Computed values

formula & space group & functional & result \\
\hline
In6Pd6Ca & Immm & r2SCAN & ε2 at 3 eV excluding the intraband (Drude) term 10; ε2 at 5 eV excluding the intraband (Drude) term 5.6 \\
Rh4MgLa2Sb3 & P-4m2 & r2SCAN & ε2 at 3 eV excluding the intraband (Drude) term 10; ε2 at 5 eV excluding the intraband (Drude) term 6.5 \\
GaZr2ScC & P4/mmm & r2SCAN & ε2 at 3 eV excluding the intraband (Drude) term 21; ε2 at 5 eV excluding the intraband (Drude) term 11 \\
ordered Hf0.3Zr0.7 & Immm & r2SCAN & ε2 at 0.5 eV excluding the intraband (Drude) term 85; ε2 at 0.75 eV excluding the intraband (Drude) term 56; ε2 at 1 eV excluding the intraband (Drude) term 34; ε2 at 1.25 eV excluding the intraband (Drude) term 33; ε2 at 1.5 eV excluding the intraband (Drude) term 27; ε2 at 2 eV excluding the intraband (Drude) term 23 \\
Sn2CuPd9 & P4/mmm & r2SCAN & ε2 at 3 eV excluding the intraband (Drude) term 11; ε2 at 5 eV excluding the intraband (Drude) term 6.4 \\
Al8AgY3 & R3m & r2SCAN & ε2 at 3 eV excluding the intraband (Drude) term 16; ε2 at 5 eV excluding the intraband (Drude) term 6.3 \\
PtPrSb & P63mc & r2SCAN & ε2 at 0.5 eV excluding the intraband (Drude) term 24; ε2 at 0.75 eV excluding the intraband (Drude) term 6.6; ε2 at 1 eV excluding the intraband (Drude) term 6.5; ε2 at 1.25 eV excluding the intraband (Drude) term 43; ε2 at 1.5 eV excluding the intraband (Drude) term 28; ε2 at 2 eV excluding the intraband (Drude) term 18 \\
Zn3Pd2Ti2 & C2/m & r2SCAN & ε2 at 3 eV excluding the intraband (Drude) term 11; ε2 at 5 eV excluding the intraband (Drude) term 12 \\
tetragonal triuranium silicide & - & r2SCAN & ε2 at 3 eV excluding the intraband (Drude) term 23; ε2 at 5 eV excluding the intraband (Drude) term 14 \\
AlGaNi2Co2Fe2 & P-4m2 & r2SCAN & ε2 at 3 eV excluding the intraband (Drude) term 12; ε2 at 5 eV excluding the intraband (Drude) term 6.2 \\
Zn2RhGe & P63/mmc & r2SCAN & ε2 at 3 eV excluding the intraband (Drude) term 11; ε2 at 5 eV excluding the intraband (Drude) term 12 \\
Zn3IrCa2 & R-3m & r2SCAN & ε2 at 0.5 eV excluding the intraband (Drude) term 67; ε2 at 0.75 eV excluding the intraband (Drude) term 41; ε2 at 1 eV excluding the intraband (Drude) term 28; ε2 at 1.25 eV excluding the intraband (Drude) term 21; ε2 at 1.5 eV excluding the intraband (Drude) term 23; ε2 at 2 eV excluding the intraband (Drude) term 15 \\